Calculated properties

Task: estimate the hybrid DFT (HSE06) result for LaAuS₂ (lanthanum gold sulfide) in #166.
Answer: mean electron effective mass 0.67 m_e

Task: estimate the vdW-DF-C09 result for ZrW₂O₈ (zirconium tungsten oxide) in #164.
Answer: mean electron effective mass 0.77 m_e

Q: What does DFT (LDA) give for Cu2InAlS4 in I-42m?
A: The mean electron effective mass is 0.12 m_e.

Q: What does DFT (PBEsol) give for Mg₂GeO₄ in #164?
A: The mean electron effective mass is 0.37 m_e.

Q: What does DFT (PBEsol) give for RbYSSe in #160?
A: The mean electron effective mass is 0.52 m_e.

Task: estimate the HSE06+D3(BJ) result for In4SeS3 in Cm.
Answer: mean electron effective mass 0.16 m_e

Task: estimate the DFT (PBEsol) result for Pb4ZnSe2Te3 in R3m (remark: doubtful: the gap is so narrow that the bands may be inverted).
Answer: mean electron effective mass 0.17 m_e

Q: What does DFT (r2SCAN) give for ordered K₁.₂₅Li₀.₇₅O in #215?
A: The mean electron effective mass is 0.47 m_e.

Q: What does hybrid DFT (HSE06) give for BaMgOS in #186?
A: The mean electron effective mass is 0.31 m_e.

Task: estimate the DFT (PBEsol) result for CsNa₂SbSe₂S₂ in #42.
Answer: mean electron effective mass 0.84 m_e

Q: What does EV93 give for Y₂Sc₂AlN₅ (yttrium scandium aluminum nitride) in #160?
A: The mean electron effective mass is 0.26 m_e.

Task: estimate the DFT (r2SCAN) result for intermetallic LiTaPtHg in #216.
Answer: mean electron effective mass 1.93 m_e

Task: estimate the DFT (PBEsol) result for KLiHgS₂ (potassium lithium mercury sulfide) in #119.
Answer: mean electron effective mass 0.18 m_e

Task: estimate the DFT (r2SCAN) result for K3Sc3SeS2Te3 in Cm (remark: doubtful).
Answer: mean electron effective mass 0.71 m_e

Task: estimate the DFT (r2SCAN) result for Y₂Ga₂AlSb₅ (yttrium gallium aluminum antimonide) in #160.
Answer: mean electron effective mass 0.08 m_e

Q: What does DFT (PBEsol) give for Sr5S4Te in I4/m (remark: doubtful)?
A: The mean electron effective mass is 0.39 m_e.